{"formula": "Si2=N• dangling bond near the Si3N4/Si(001) interface", "case": "1.6 Å into the amorphous Si3N4 from interface 2, total charge -1, reaction: N-H → bare N + H in a nearby bond", "xc": "r2SCAN", "remark": "one path at one site in one model; the bonds that change differ from those named; the products have a lower arrangement; not checked against measurements", "energy of the final state relative to the neutral passivated site alone and an electron at the conduction edge of Si [eV]": 2.55}
{"formula": "threefold-coordinated Si with two O and one Si neighbours and an unpaired dangling bond, near the SiO2/Si(001) interface (model 2)", "case": "0.9 Å into the amorphous SiO2 from interface 1, total charge -1, reaction: Si-H → bare Si + H in a nearby bond", "xc": "HISS", "remark": "one path at one site in one model; the bonds that change differ from those named; the same calculation in HSE06 missed its lab check", "energy of the final state relative to the neutral passivated site alone and an electron at the conduction edge of Si [eV]": 2.99}